Calculated properties

r²SCAN run on TlPu(SO4)2 in C2/m finished: density-of-states mass of conduction electrons = 12 m0, NC (300 K) = 1e+21 per cm³, energy offset of the next same-spin conduction band = 0.01 eV, ΔE from CBM to opposite-spin CBM = 1.58 eV, density-of-states mass md* for holes = 30 m0, valence-band effective DOS at 300 K = 4.1e+21 per cm³